Simulation summary

We ran r2SCAN on tetragonal NaHg2SI (space group P4/mmm) (remark: doubtful: the cell and its end members may not have kept one structure) and found that its energy of mixing ΔE_mix (reference states: Na3SI and Hg3SI, both in space group Pm-3m) is -56.54 meV/atom.